Crystal	Symmetry	System	Theory	Remark	Result
atomic O adsorbed on GaAs(110), with one OH on each top Ga and one H on each top As	-	coverage 0.74 per nm²	r2SCAN+rVV10	the surface is metastable, as it has a lower form; at best metastable, as a reacted form is lower in r2SCAN+rVV10; a bond of the surface opens	Bader charge on the adsorbate (net, positive for electron loss) -1.21 e; ΔE_vac on adsorption 0.08 eV; modulus of the adsorbate's Hirshfeld-projected spin magnetic moment 0.00 μ_B
W(NH2)⁺ formation from gas-phase WF(NH2) (e⁻ + WF(NH2) → W(NH2)⁺ + F + 2e⁻)	-	-	CCSD(T)//ωB97X-D3(BJ)	not checked against measurements; a ground state's spin is unsure	thermodynamic threshold (T = 0 K) 12.88 eV
glassy AlF3	-	reaction Al(C2H5)2* + F* → Al vacancy + AlF(C2H5)2(g) at a top Al atom (originally bonded to 5 F), surface unit cell of 1.39 nm²	RPBE//r2SCAN+rVV10	not checked against measurements; a state may be metastable; one site of one small amorphous model	ΔE_des of the etch product 1.15 eV
gas-phase dissociative electron attachment e⁻ + tBuOH → (CH3)2COH + CH3⁻	-	parent molecule: tert-butanol	B2GP-PLYP-D3(BJ)//ωB97X-D3(BJ)	not checked against measurements	thermodynamic threshold (T = 0 K) 3.55 eV
rutile tin dioxide	-	Fe atom occupying a Sn lattice site (Fe_Sn), charge +1, spin 3/2, about D2h symmetry, nucleus: Sn with 6 O at 2.06 to 2.09 Å, 5.86 Å from the atom with the most spin, mean of 4 alike	HSE06	the ground state is unsure; the isotropic part lacks core polarization	a_iso(¹¹⁹Sn) -2.35 MHz; axial hyperfine parameter b(¹¹⁹Sn) in A∥ = a + 2b -0.35 MHz
Si-Ge bond oxidation in an aqueous medium with HO2⁻ as the oxidant (SiGe represented by a SiH(GeH3)(OH)-GeH3 cluster)	-	with 3 extra water molecules treated explicitly, 1 mol L⁻¹ etchant, oxidation via a multistep mechanism	r2SCAN-D4/SMD//B3LYP-D4	this method missed its lab check; ωB97M-V's barriers for Ge and SiGe are far above those from measured etch rates	free energy of activation ΔG_act (25 °C, max. rise from reactants or any prior minimum) 37.6 kJ/mol; log10 of the per-bond transition state theory rate in s⁻¹ at 25 °C in 1 M etchant 6.2
4H-silicon carbide	P6_3mc	F–F complex (F_i–F_i), 4H polytype, charge -1, spin 1/2, about Cs symmetry, nucleus: F with 1 Si at 1.70 Å, part of the defect, 2.21 Å from the atom with the most spin, mean of 2 alike	HSE06	this charge is never the stable one; in a test radical the isotropic part was over 25% off the all-electron value	¹⁹F isotropic hyperfine interaction A_iso 316 MHz; anisotropic ¹⁹F hyperfine constant b (A∥ = a + 2b) 72.1 MHz
O vacancy close to the Si(001)/Si4O5N2 interface	-	d = 3.4 Å from interface 2 into a-Si4O5N2, local coordination 2 × Si	HSE06	one site in one model	total spin magnetisation in charge state 0 0.00 μ_B; minimum silicon–silicon separation across the vacancy in the 0 charge state 2.61 angstrom
o-hafnium oxide	Pca2_1	interstitial C (C_i), each chemical potential set to the energy per atom of the pure element	HSE06	a lower state may be missing; not checked against measurements	defect formation energy E^f for a mid-gap Fermi level 5.69 eV; stable charge state q at midgap EF 2 e; defect formation energy at the valence band maximum (q = +4) -5.64 eV; defect formation energy at the valence band maximum (q = +2) -0.38 eV; defect formation energy at the valence band maximum (q = +1) 2.92 eV; defect formation energy at the valence band maximum (q = 0) 6.33 eV
Nb in place of Ga at the 180° domain wall on (10-10) in wurtzite GaN	-	the zigzag inversion boundary IDB*, charge +2, one defect per 99 Å² of wall, wall moving held flat	r2SCAN on r2SCAN+rVV10 geometries	not checked against measurements; uncorrected for its images' field, which can attract the wall	energy barrier for the domain wall to step through the defect in the easier direction 2.717 eV; domain-wall step barrier through the defect, harder direction 2.914 eV; overall energy barrier for the domain wall to pass the defect, easier direction 3.618 eV; overall energy barrier for the domain wall to pass the defect, harder direction 3.680 eV
SiO2 on Si(001) under 1.5% biaxial tension	-	model's 26 Si atoms bonded to four O in the amorphous SiO2 in a stack	PBEsol on HSE06 geometries	atoms' shifts narrowly missed their lab check; one small model of the interface; the frozen core made Si's shifts 12% too large in test molecules; includes this model's interface dipole	average initial-state binding-energy shift ΔEB of the Si 2p level from its mean in the silicon interior 1.55 eV; min. initial-state Si 2p CLS (vs. Si interior average) 1.06 eV; highest Si 2p binding energy shift in the initial-state approximation, referenced to the average inside the silicon 1.97 eV
amorphous SiO2 with 4.1 OH per nm²	-	reaction O-H* + HfCl4 → O-HfCl3* + HCl at a full inhibitor layer of CF3COOH (bound by CF3COOH + OH* → C2O2F3* + H2O; 3.4 per nm²), 1.45 nm² cell, gas at 10 Pa	transition-state theory on r2SCAN+rVV10	not checked against measurements; one patch of a glass that a learned potential made; the slab has a lower form; with estimated vibrations	common logarithm of the net per-site reaction rate in s⁻¹ at 150 °C, competition from other reactions ignored -6.8; common logarithm of the net per-site reaction rate in s⁻¹ at 250 °C, competition from other reactions ignored -5.7; common logarithm of the net per-site reaction rate in s⁻¹ at 350 °C, competition from other reactions ignored -4.9
mono-H-terminated Si(100)-(2×1) (one H bonded to each dimer atom)	-	etch step (*Ge)(*Si)(*SiH)SiF + HF(g) → (*Ge)(*SiH)SiF2 + *SiH (HF breaking the Si-Si back bond; Ge in place of one of the site's Si neighbours), surface unit cell of 1.18 nm²	HSE06-D3(BJ)//r2SCAN+rVV10	not checked against measurements	E_ads before reaction (negative = bound) -0.32 eV; reaction energy relative to the separated reactants -0.67 eV
shorted metal-ferroelectric-metal structure of Pca2_1 Hf0.5Zr0.5O2(001) with W(110) as top and bottom electrodes	-	8 cation planes thick, ordered alloy, bcc W strained to fit the film, abrupt single-domain model, polarization counted from cubic fluorite, with 1/2 O added and 1/2 H added for each outermost cation at its top interface, polarized away from the top interface	PBEsol with a finer k-mesh on r2SCAN+rVV10 geometries	not checked against measurements; includes any change in the interface's reconstruction	energy change from the stoichiometric interface (relative to O2 and H2 at 0 K, uncorrected) -4.39 eV per OH added
gaseous YCl3(OMe2)	-	name: trichloro(dimethyl ether)yttrium	ωB97M-V//ωB97X-D3(BJ)	-	yttrium 4d content of the orbital containing the added electron in the relaxed negative ion 36 %; yttrium 5s content of the orbital containing the added electron in the relaxed negative ion 34 %; excess-electron MO fraction outside the free atoms' occupied AO shells (optimized anion) 23 %; root-mean-square (RMS) radius of the orbital occupied by the extra electron in the geometry-optimized anion 2.3 angstrom
amorphous InGaZnO4 (cooled at 3 K/ps)	-	Ga atom (neighbours O at 1.82, 1.85 and 1.85 Å; H at 1.66 Å; nearest metal Zn at 3.02 Å; 1.66 Å from the defect) at an O vacancy holding two H (charge +2; as one H on metal and a hydroxyl; the missing O was bonded to 1 In, 1 Ga and 1 Zn; nearest metals In at 2.0 Å, Ga at 2.0 Å, Zn at 2.5 Å, Zn at 2.9 Å and Ga at 2.9 Å)	LAK on r2SCAN geometries	such values missed their lab check; a learned potential made the glass; the sign means little, as η is near 1	C_Q (e²qQ/h) of ⁷¹Ga 7.6 MHz; quadrupolar asymmetry parameter ηQ 0.97